Task: estimate the MACE-MPA-0 (machine-learned potential) result for the (10-11) surface of Hf₂Mg₂Pt₃ (R-3m) (3.9 Å film).
Answer: surface energy per unit area 1.5 J/m^2

Q: What does PBEsol give for the (100) surface of N₅Ta₄ (I4/m) (6.8 Å film)?
A: The surface energy per unit area is 2.3 J/m^2.